Calculated properties

1. hydroxylated α-Al2O3(0001) (15.3 bridging OH/nm²), O atom (bonded to W; accepting an H bond from O) of intact adsorbed WOCl4, surface coverage 0.73 nm⁻²: r2SCAN on r2SCAN+rVV10 geometries (remark: a bond of the surface opens) ground-state q_Bader(O) -0.80 e